DFT results

[r2SCAN+rVV10] methylated a-SiO2 (SiOCH model) with 2.8 Si-CH3 and 1.4 OH per nm², inhibitor layer of hexamethyldisilazane (bound by SiMe3(NHSiMe3) + H* → SiC3H9* + SiC3H11N), 1.45 nm² cell (remark: this method missed its lab check on layers' densities and losses; another form might fill its gaps; one patch of a glass that a learned potential made; the slab may have a lower form): saturation coverage (until sites run out or further molecules gain over 0.5 eV less than the first) = 0.7 molecules per nm²
[HSE06-D3(BJ)//r2SCAN+rVV10] amorphous Al2O3 with 7.2 OH/nm², inhibitor layer of trichloro(propyl)silane (bound by Si(nPr)Cl3 + H* → SiC3H7Cl2* + HCl), 1.11 nm² cell (remark: r2SCAN+rVV10 missed its lab check on layers' densities and losses; one patch of a glass that a learned potential made; the slab has a lower form): saturation coverage (until sites run out or further molecules gain over 0.8 eV less than the first) = 2.7 molecules per nm²